{"compound": "ordered Ga0.25Al0.75P", "space_group": "P-43m", "system": "point defect Be_Ga, an ordered alloy, with the pure elements as reservoirs", "method": "r²SCAN with HSE06 band edges", "remark": "not checked against measurements", "formation energy (EF = Eg/2) [eV]": 0.65, "thermodynamically stable charge state at EF = E_VBM + Eg/2 [e]": -1}
{"compound": "ferroelectric LiNbO3", "system": "point defect Ca_Nb, with the pure elements as reservoirs", "method": "hybrid DFT (HSE06)", "remark": "a hybrid suits this metal reservoir poorly; not checked against measurements", "formation energy (EF = Eg/2) [eV]": 4.43, "thermodynamically stable charge state at EF = E_VBM + Eg/2 [e]": -3, "E_form at the VBM (q = +1) [eV]": 5.21, "E_form at the VBM (q = -3) [eV]": 12.13}
{"compound": "zircon-type O4SiZr", "system": "point defect Fe_Si, with the pure elements as reservoirs", "method": "rev-vdW-DF2 with HSE06 band edges", "remark": "not checked against measurements", "formation energy (EF = Eg/2) [eV]": 5.71, "thermodynamically stable charge state at EF = E_VBM + Eg/2 [e]": -1}
{"compound": "MgZnSe2", "space_group": "P-4m2", "system": "La on Zn's site, an ordered alloy, with the pure elements as reservoirs", "method": "r²SCAN+rVV10 with HSE06 band edges", "remark": "not converged with the cell's size; not checked against measurements", "formation energy (EF = Eg/2) [eV]": -2.08, "thermodynamically stable charge state at EF = E_VBM + Eg/2 [e]": 1}
{"compound": "cristobalite-like GeSe2", "space_group": "I-42d", "system": "point defect Mn_i, with the pure elements as reservoirs", "method": "r²SCAN+rVV10 with HSE06 band edges", "remark": "a lower state may be missing; not checked against measurements", "formation energy (EF = Eg/2) [eV]": -0.16, "thermodynamically stable charge state at EF = E_VBM + Eg/2 [e]": 2}
{"compound": "Al2MgO4 spinel", "space_group": "Fd-3m", "system": "point defect Sc_Mg, with the pure elements as reservoirs", "method": "r²SCAN with HSE06 band edges", "remark": "not checked against measurements", "formation energy (EF = Eg/2) [eV]": -1.30, "thermodynamically stable charge state at EF = E_VBM + Eg/2 [e]": 1}
{"compound": "rhombohedral LaAlO3", "space_group": "R-3c", "system": "Au on La's site, with the pure elements as reservoirs", "method": "hybrid DFT (HSE06)", "remark": "a hybrid suits this metal reservoir poorly; not checked against measurements", "formation energy (EF = Eg/2) [eV]": 9.86, "thermodynamically stable charge state at EF = E_VBM + Eg/2 [e]": -2, "E_form at the VBM (q = -2) [eV]": 15.34, "E_form at the VBM (q = -3) [eV]": 20.37, "E_form at the VBM (q = -4) [eV]": 25.68}
{"compound": "ordered AlSb0.125As0.875", "space_group": "F-43m", "system": "point defect N_Sb, an ordered alloy, with the pure elements as reservoirs", "method": "r²SCAN with HSE06 band edges", "remark": "not checked against measurements", "formation energy (EF = Eg/2) [eV]": -1.05, "thermodynamically stable charge state at EF = E_VBM + Eg/2 [e]": 0.00}
{"compound": "ordered PbZr0.5Ti0.5O3", "space_group": "R3m", "system": "point defect Pd_Pb, on the 3a site with 9 O neighbours at a mean 2.77 Å, with the pure elements as reservoirs", "method": "r²SCAN with HSE06 band edges", "remark": "a lower state may be missing; not checked against measurements", "formation energy (EF = Eg/2) [eV]": 2.38, "thermodynamically stable charge state at EF = E_VBM + Eg/2 [e]": 0.00}
{"compound": "ordered Mg0.125Zn0.875Se", "space_group": "F-43m", "system": "point defect In_Mg, an ordered alloy, with the pure elements as reservoirs", "method": "r²SCAN with HSE06 band edges", "remark": "not checked against measurements", "formation energy (EF = Eg/2) [eV]": 1.48, "thermodynamically stable charge state at EF = E_VBM + Eg/2 [e]": 1}
{"compound": "wurtzite BeO", "space_group": "P63mc", "system": "Ce on Be's site, with the pure elements as reservoirs", "method": "rev-vdW-DF2 with HSE06 band edges", "remark": "not checked against measurements", "formation energy (EF = Eg/2) [eV]": 6.23, "thermodynamically stable charge state at EF = E_VBM + Eg/2 [e]": 1}
{"compound": "Ga7AlAs8", "space_group": "F-43m", "system": "interstitial Mg, an ordered alloy, with the pure elements as reservoirs", "method": "hybrid DFT (HSE06)", "remark": "a lower state may be missing; not checked against measurements", "formation energy (EF = Eg/2) [eV]": 1.25, "thermodynamically stable charge state at EF = E_VBM + Eg/2 [e]": 2, "E_form at the VBM (q = +2) [eV]": -0.23}
{"compound": "ordered AlSb0.75As0.25", "space_group": "P-43m", "system": "point defect P_As, an ordered alloy, with the pure elements as reservoirs", "method": "r²SCAN+rVV10 with HSE06 band edges", "remark": "not checked against measurements", "formation energy (EF = Eg/2) [eV]": -0.04, "thermodynamically stable charge state at EF = E_VBM + Eg/2 [e]": 0.00}
{"compound": "Al2SbAs", "space_group": "P-4m2", "system": "interstitial Pd, an ordered alloy, with the pure elements as reservoirs", "method": "hybrid DFT (HSE06)", "remark": "a lower state may be missing; a hybrid suits this metal reservoir poorly; not checked against measurements", "formation energy (EF = Eg/2) [eV]": 0.07, "thermodynamically stable charge state at EF = E_VBM + Eg/2 [e]": 0.00, "E_form at the VBM (q = +1) [eV]": -0.17, "E_form at the VBM (q = 0) [eV]": 0.07}
{"compound": "macedonite (O3PbTi)", "system": "point defect Ag_i, with the pure elements as reservoirs", "method": "rev-vdW-DF2 with HSE06 band edges", "remark": "a lower state may be missing; not checked against measurements", "formation energy (EF = Eg/2) [eV]": 3.35, "thermodynamically stable charge state at EF = E_VBM + Eg/2 [e]": 1}
{"compound": "CN4Si2", "space_group": "Aea2", "system": "point defect Sc_Si, with the pure elements as reservoirs", "method": "rev-vdW-DF2 with HSE06 band edges", "remark": "not converged with the cell's size; not checked against measurements", "formation energy (EF = Eg/2) [eV]": -0.51, "thermodynamically stable charge state at EF = E_VBM + Eg/2 [e]": -1}
{"compound": "ordered Hf0.5Zr0.5O2", "space_group": "P21", "system": "point defect Sc_Zr, an ordered alloy, with the pure elements as reservoirs", "method": "hybrid DFT (HSE06)", "remark": "a hybrid suits this metal reservoir poorly; not checked against measurements", "formation energy (EF = Eg/2) [eV]": 0.64, "thermodynamically stable charge state at EF = E_VBM + Eg/2 [e]": -1, "E_form at the VBM (q = +1) [eV]": 1.43, "E_form at the VBM (q = -1) [eV]": 3.51}
{"compound": "2H-MoTe2", "space_group": "P63/mmc", "system": "Cd on Mo's site, with the pure elements as reservoirs", "method": "rev-vdW-DF2 with HSE06 band edges", "remark": "not checked against measurements", "formation energy (EF = Eg/2) [eV]": 3.23, "thermodynamically stable charge state at EF = E_VBM + Eg/2 [e]": 0.00}
{"compound": "YAG (Al5O12Y3)", "space_group": "Ia-3d", "system": "point defect Pb_Y, with the pure elements as reservoirs", "method": "hybrid DFT (HSE06)", "remark": "a hybrid suits this metal reservoir poorly; not checked against measurements", "formation energy (EF = Eg/2) [eV]": 8.10, "thermodynamically stable charge state at EF = E_VBM + Eg/2 [e]": -1, "E_form at the VBM (q = +1) [eV]": 5.94, "E_form at the VBM (q = 0) [eV]": 8.57, "E_form at the VBM (q = -1) [eV]": 11.25}
{"compound": "alpha-GeSe", "space_group": "Pnma", "system": "point defect Te_Se, with the pure elements as reservoirs", "method": "rev-vdW-DF2 with HSE06 band edges", "remark": "not checked against measurements", "formation energy (EF = Eg/2) [eV]": 0.50, "thermodynamically stable charge state at EF = E_VBM + Eg/2 [e]": 0.00}
{"compound": "zinc-blende CdS", "space_group": "F-43m", "system": "Ba on Cd's site, with the pure elements as reservoirs", "method": "hybrid DFT (HSE06)", "remark": "not checked against measurements", "formation energy (EF = Eg/2) [eV]": -1.92, "thermodynamically stable charge state at EF = E_VBM + Eg/2 [e]": 0.00, "E_form at the VBM (q = +2) [eV]": -2.05, "E_form at the VBM (q = 0) [eV]": -1.92}
{"compound": "ferroelectric orthorhombic HfO2", "system": "point defect Fe_Hf, with the pure elements as reservoirs", "method": "r²SCAN with HSE06 band edges", "remark": "not checked against measurements", "formation energy (EF = Eg/2) [eV]": 6.84, "thermodynamically stable charge state at EF = E_VBM + Eg/2 [e]": -1}
{"compound": "ordered Mg0.25Zn0.75Se", "space_group": "P-43m", "system": "point defect C_Mg, an ordered alloy, with the pure elements as reservoirs", "method": "hybrid DFT (HSE06)", "remark": "not checked against measurements", "formation energy (EF = Eg/2) [eV]": 7.66, "thermodynamically stable charge state at EF = E_VBM + Eg/2 [e]": 1, "E_form at the VBM (q = +2) [eV]": 5.28, "E_form at the VBM (q = +1) [eV]": 6.33, "E_form at the VBM (q = -1) [eV]": 9.53, "E_form at the VBM (q = -2) [eV]": 11.88}
{"compound": "luzonite Ga0.75Al0.25As", "system": "point defect Pb_Al, an ordered alloy, with the pure elements as reservoirs", "method": "r²SCAN with HSE06 band edges", "remark": "not checked against measurements", "formation energy (EF = Eg/2) [eV]": 2.03, "thermodynamically stable charge state at EF = E_VBM + Eg/2 [e]": 1}